Compound; Symmetry; Case; Functional; E_f [eV]
lithium cadmium gallium telluride LiCd₂GaTe₄; I4̄, No. 82; neutral Cd vacancy (VCd), cadmium-rich environment; r²SCAN+rVV10; 2.7
NaCaPd2Si; C2; neutral Ca vacancy, Ca-rich; LDA; 3.0
barium indium nitride Ba₃InN; C2/m, No. 12; neutral N vacancy (VN), nitrogen-rich environment; r2SCAN; 1.4
SrV10O15; Cmce; neutral V vacancy, V-rich; r²SCAN+U; 1.6
Bi₅NbO₁₅TiW; C2, No. 5; neutral O vacancy (VO), oxygen-rich environment; r2SCAN; 3.8
zirconium molybdenum oxide Zr₂MoO₆; P1̄, No. 2; neutral Mo vacancy (VMo), molybdenum-rich environment; r²SCAN+U; 4.4
Sr-Pd-Zn compound Sr₂PdZn; Amm2, No. 38; neutral Zn vacancy (VZn), zinc-rich environment; r2SCAN; 0.9
lithium aluminum zirconium oxide LiAlZrO₄; Imma, No. 74; neutral O vacancy (VO), oxygen-rich environment; r2SCAN; 6.9
Mn-Al compound Mn₃Al₅; I4/mmm, No. 139; neutral Mn vacancy (VMn), manganese-rich environment; r2SCAN; 1.4
Ni3Ti-type Pd₃Zr; -; neutral Pd vacancy (VPd), palladium-rich environment; r2SCAN; 2.2
rock-salt NbC; Fm-3m; neutral C vacancy, C-rich; r2SCAN; 0.2
Th2S3-type Ti2O3; Pnma; neutral Ti vacancy, Ti-rich; r²SCAN+U; 3.2
Ta2Nb5Co6; R-3m; neutral Nb vacancy, Nb-rich; r2SCAN; 2.4
yttrium tantalum germanide YTaGe; P4/nmm, No. 129; neutral Ta vacancy (VTa), tantalum-rich environment; r2SCAN; 2.6
spinel CdGa₂O₄; Fd3̄m, No. 227; neutral Ga vacancy (VGa), gallium-rich environment; r2SCAN; 9.3
Hf3AsN; Cmcm; neutral N vacancy, N-rich; r2SCAN; 3.8